* Mg2CdHg3Te6 [C2]: HSE06@PBE calculated band gap 1.05 eV
* MgAu, slab cut parallel to the (110) plane, about 9 Å thick, with Cd for the outermost Mg: DFT-PBE calculated band gap 0.00 eV
* GeScBiTe4 [I-4m2]: DFT (LDA) calculated band gap 0.00 eV
* SiGeO4 [P1]: rVV10 calculated band gap 4.16 eV
* InPN2 [P3m1], 2D slab, 3 layers: DFT (LDA) calculated band gap 0.00 eV
* ZnRh2O4 [Fd-3m]: PW91 calculated band gap 0.96 eV; vs lab value: band gap 2.2 eV (spinel, approximate value)
* TiW4 [C2/m], (110) surface, 8.4 Å film: DFT-r2SCAN calculated band gap 0.00 eV
* SnSi3(11-20) surface [P3m1], 8.0 Å film, hydrogen-capped: DFT-PBEsol calculated band gap 1.51 eV
* Li2HOI [Pnma]: DFT-PBEsol calculated band gap 4.33 eV
* MgCd, slab cut parallel to the (110) plane, about 8 Å thick, with Pb for the outermost Cd: DFT-PBEsol calculated band gap 0.00 eV
* monoclinic NaN3(100) surface, 8.9 Å film: HSE06@PBE calculated band gap 5.41 eV
* MnFeCo2 [Immm], (010) surface, 6.1 Å film: DFT-PBE calculated band gap 0.00 eV
* NiClI [R3m]: HSE03 calculated band gap 1.76 eV
* 1T-SnSe2 [P-3m1], sheet, 3 layers: HSE06@PBE calculated band gap 1.23 eV; vs lab value: bulk SnSe2 (CdI2 type (C6), P-3m1): band gap 1.0 eV (indirect)
* Hg3S2Se [Cm]: PBE0 calculated band gap 0.76 eV
* Bi2Te2Se, 2D slab: DFT-HSE06 calculated band gap 1.39 eV
* MoRu3 [Fm-3m]: DFT (LDA) calculated band gap 0.00 eV
* alpha-cristobalite SiO2 [P41212], (100) surface, 10.2 Å film: DFT-HSE06 calculated band gap 3.80 eV; vs lab value: bulk SiO2 (amorphous): band gap 8.9 eV (approximate)
* MoSeTe [R3m]: DFT-HSE06 calculated band gap 1.15 eV
* BiSb3Se2Te4 [Cm], sheet, 2 layers: RPBE+D3 calculated band gap 0.50 eV
* RbYCdAs2 [Cmc21], (010) surface, 15.0 Å film: PBE+rVV10L calculated band gap 0.28 eV
* Ti4Co3IrSb4 [P-43m]: mBJ calculated band gap 0.77 eV
* rock-salt PbTe [Fm-3m]: HSE06@PBE calculated band gap 1.10 eV; vs lab value: band gap 0.31 eV (cubic, 298 K)
* BiSbGa2Te6 [Pm]: PBE+D3(BJ) (remark: doubtful: the gap is so narrow that the bands may be crossed or inverted) calculated band gap 0.10 eV